Calculated properties

amorphous indium zinc oxide with an atomic In:Zn ratio of 2:1, O atom (bonded to 2 In and 2 Zn; 2.48 Å from the defect) at an O vacancy holding two H (charge 0; as two H on metals; the missing O was bonded to 4 In; nearest metals In at 2.1 Å, In at 2.2 Å, In at 2.7 Å, In at 3.0 Å and In at 3.5 Å)
functional: HSE06 on r2SCAN geometries
remark: such values missed their lab check; a learned potential made the glass; the structure isn't a minimum in HSE06
C_Q(¹⁷O): -2.95 MHz

non-crystalline InGaZnO4 formed by cooling at 270 kelvin per picosecond, O atom (bonded to 1 In, 1 Ga and 1 Zn; 2.70 Å from the defect) at an O vacancy holding one H (charge +1; as H on metal; the missing O was bonded to 1 In, 1 Ga and 2 Zn; nearest metals Ga at 1.9 Å, Zn at 2.0 Å, In at 2.1 Å, Zn at 2.6 Å and Ga at 3.5 Å)
functional: LAK on r2SCAN geometries
remark: such values missed their lab check; a learned potential made the glass
C_Q(¹⁷O): 4.22 MHz